amorphous InGaZnO4 of low density (5.24 g/cm³), O atom (of those within 4 Å) whose 1s level changes most at an O vacancy holding one H (charge -1; with two electrons trapped on metals) by HSE06 on r²SCAN geometries (remark: such values missed their lab check; a learned potential made the glass; some sites may ionize in a larger cell; some sites include a lasting rearrangement of the glass; most sites are probably less stable than at charge +1) -> size of the quadrupole coupling C_Q of ¹⁷O (mean over 24 sites) 3.93 MHz, size of the quadrupole coupling C_Q of ¹⁷O (lowest of 24 sites) 1.60 MHz, size of the quadrupole coupling C_Q of ¹⁷O (highest of 24 sites) 5.82 MHz, scatter (1σ) of the size of the quadrupole coupling C_Q of ¹⁷O (over 24 sites) 1.24 MHz, size of the quadrupole coupling C_Q of ¹⁷O (mean over the 3 sites where it's bonded to 2 Ga and 1 Zn) 4.65 MHz, size of the quadrupole coupling C_Q of ¹⁷O (mean over the 3 sites where it's bonded to 2 In and 1 Ga) 5.00 MHz